First-principles data

atomic Ir adsorbed on Ir(100) by rev-vdW-DF2 → net Bader charge of the adsorbate -0.08 e, adsorption-induced work function change at a coverage of one adsorbate per 1.19 nm² -0.30 eV, highest harmonic vibrational frequency of the adsorbate 151 1/cm